oxygen vacancy near the a-HfO2/a-InGa3Zn2O8 interface, 2.0 Å deep in the a-HfO2 layer measured from interface 2, bonded to 3 Hf by HSE06 (remark: one site in one model; one charge is only metastable; not converged with the cell's size; a lower structure may be missing; this method missed its lab check; includes rebonding) → E − E_V of amorphous InGa3Zn2O8 for the vertical +1 → +2 transition 2.28 eV, structural relaxation energy after vertical charging, q = +1 to q = +2 1.64 eV, mass-weighted displacement ΔQ between charge states +2 and +1 8.0 amu^½ Å